Calculated properties

Calculations on OH⁻-mediated Si–O bond scission in the SiO2 model cluster Si(OSiH3)F2-OSiH3 in water (etchant 1 mol dm⁻³, 1 additional explicit solvent water, associative mechanism) with ωB97M-V/SMD//B3LYP-D4 (remark: this method missed its lab check; with so few waters the separated reactants lie too high, so the etchant seems too reactive) yield an electronic energy of the reactant complex relative to the separated reactants of -31.4 kJ/mol, an electronic energy of the first transition state relative to the separated reactants (Si-O forms and H transfer) of -31.8 kJ/mol, an electronic energy of the intermediate relative to the separated reactants (adduct) of -149.7 kJ/mol, an electronic energy of the second transition state relative to the separated reactants (Si-O breaks and H transfer) of -83.9 kJ/mol and an electronic energy of the product complex relative to the separated reactants of -144.8 kJ/mol. Calculations on P on N's site next to interstitial Ga in wurtzite GaN [P63mc] (net spin 0 μB at charge +3 and 1 μB at charge +2, in a metastable form at charge +3) with DD-r²SCAN (remark: one charge is never the lowest (negative U); such values missed their lab check) yield an emission width at 0 K (electron capture at charge +3) of 0.33 eV and an emission width at 0 K (hole capture at charge +2) of 0.36 eV. Calculations on the etch reaction LaF3(s) + 2 CH3CN(g) → LaF3(CH3CN)2(g) of bulk solid LaF3 [P-3c1] with HSE06-D3(BJ)//r²SCAN+rVV10 (remark: only r2SCAN+rVV10 has a lab check's verdict) yield an overall reaction energy per atom removed of 2.87 eV. Calculations on gaseous RhCl3 (name: rhodium trichloride) with binary-encounter-Bethe (BEB) theory on G0W0 levels//ωB97X-D3(BJ) (remark: not checked against measurements; a ground state's spin is unsure) yield an electron-impact ionization rate coefficient (Maxwellian electrons, kT = 2 eV) of 3.5e-16 m³/s, an electron-impact ionization rate coefficient (Maxwellian electrons, kT = 3 eV) of 3.2e-15 m³/s, an electron-impact ionization rate coefficient (Maxwellian electrons, kT = 5 eV) of 2.2e-14 m³/s and an electron-impact ionization rate coefficient (Maxwellian electrons, kT = 10 eV) of 1.1e-13 m³/s. Calculations on one impact of a neutral 5 eV F atom on clean Mo(110) (normal incidence, impact parameter 0.87 Å to a topmost Mo and 0.84 Å to a second Mo 2.1 Å below the top, T = 0 K) with RPBE on r²SCAN geometries (remark: not checked against measurements; one trajectory, not a mean) yield a lasting energy change (of the relaxed slab holding the F and whatever left it, at rest, over the untouched slab and the free projectile) of -4.48 eV. With r²SCAN, we obtain for the bound P–vacancy pair, with the vacancy on the Au site, in cubic purple gold [Fm-3m] (P in 8-fold Al coordination) a shortest P-Al distance of 2.67 Å and a distance of P from the nearest ideal Au site (a vacated one) of 0.00 Å. With r²SCAN + T-matrix and Boltzmann transport, we obtain for the O_i defect in hexagonal indium(III) nitride (defect charge +1, spin moment 1 μB, n_def = 1×10²⁰ cm⁻³, scattering by free carriers excluded, direction-averaged) (remark: this method missed its lab check on dopants that give free carriers; the defect's scattering is probably a little low; leaves out scattering by the defect's spin or reorientation; rough, as an atom is too loosely held to be harmonic) a lattice thermal conductivity at 300 K (with only the defect's force-constant change, as if it had no mass) of 58.8 W/(m K). Calculations on C-substituted o-ZrO2 (Pca2₁, polar) with C on 1.56% of anion sites and compensating vacancies on 1.56% of O sites (homogeneous switching, Pca2_1 → Pbcm → Pca2_1 with O crossing the cation planes, stress-free Zr32CO62 cell) with HSE06 on r²SCAN+rVV10 geometries (remark: not checked against measurements) yield a switching barrier of 187.7 meV per formula unit. Calculations on B on N's site at the perfect screw dislocation in BN [F-43m] (Burgers vector 1/2⟨110⟩, line along ⟨110⟩, lowest core structure found, one defect per 10.2 Å of line) with r²SCAN yield a distance from B to its nearest atom (in the bulk, charge -1) of 1.59 Å, a Löwdin charge of B (in the bulk, charge -1) of -0.39 e and a Hirshfeld moment of B (in the bulk, charge -1) of 0.28 μB. With r²SCAN+rVV10, we obtain for antipolar orthorhombic Pbca HfO2 with a beryllium cation fraction of 3.12% and a compensating oxygen-vacancy concentration of 1.56% of O sites (on a (111) polar-phase template at -2% epitaxial strain, in its own energetically favored orientation, one Hf31BeO63 quasirandom configuration) a mean Bader charge of Be of 1.76 e, a mean Bader charge of Hf of 2.72 e and a mean Bader charge of O of -1.37 e. With RPBE on rescaled r²SCAN geometries, we obtain for a free-standing 0.76 nm thick (111) film of CoSi [P213] (12 atomic layers, unlike faces with the top one Co-terminated and cut 0.71 Å above the next Si layer, with 3 O atoms/nm² adsorbed in an ordered layer on the top face) (remark: functionals differ widely on its moments) a density of states at the Fermi level (per atom of the conductor) of 0.554 states/(eV atom). Calculations on a C atom (in C8H17N2Ni; bonded to H, N and 2 C; C-N 1.46 Å, C-C 1.52 to 1.53 Å) of the adsorbed product of the step O-H* + Ni(iPr-amd)2 → O-Ni(iPr-amd)* + HiPr-amd (iPr-amd = N,N'-diisopropylacetamidinato) on OH-terminated α-cristobalite SiO2(101) bearing 4.9 single Si–OH groups per square nanometer (coverage = 0.61/nm2) with r²SCAN ΔSCF on r²SCAN+rVV10 geometries (remark: not checked against measurements; the product may have lower forms) yield a core-level C 1s binding-energy shift (relative to C bonded to 4 H in gaseous CH4) of 0.98 eV, an initial-state part of the C 1s shift (relative to C bonded to 4 H in gaseous CH4) of 2.70 eV and a final-state (screening) part of the C 1s shift (relative to C bonded to 4 H in gaseous CH4) of -1.72 eV. Calculations on O_i–Si_Ge in diamond-cubic germanium [Fd-3m] (at the measured lattice, charge 0, Cs symmetry, local vibrational mode: the 3rd highest of 4, mainly a stretch of Ge-Si) with RPBE yield a harmonic wavenumber (64-site cell, one k-point) of 413 cm-1. Calculations on Pd on Co's site in CoSi2 [Fm-3m] with optB86b-vdW on r²SCAN geometries (remark: not checked against measurements) yield a solution energy (against bulk Pd and bulk Co) of 0.72 eV. With LAK on r²SCAN geometries, we obtain for an O atom (bonded to 2 In and 1 Zn at 1.93 to 2.19 Å) in amorphous In-Zn oxide (In:Zn = 1:1) (defect-free, quenched sample 6) (remark: such values missed their lab check; a learned potential made the glass) a quadrupole coupling C_Q of ¹⁷O of 4.77 MHz. With HISS, we obtain for near-interfacial H_i defect in an a-HfO2/a-SiO2 stack (d = 4.0 Å from interface 1 into a-HfO2, bonding: 1 O (q = +2), 3 Hf (q = -1)) (remark: one site in one model; a metastable level in HSE06; the glass itself may hold the carrier; the H stays a proton, with its electrons on the stack's own atoms; the same calculation in HSE06 missed its lab check) a transition level above valence band of amorphous HfO2 (+1/0) of 6.23 eV.